DFT (PBE) predicts that the point defect As_Al^{0} (next to 4 P) in Ga2Al3P3As2 (Cm, No. 8) (30-site supercell, all Δμ = 0 relative to the elemental phases) has a formation enthalpy of 2.62 eV.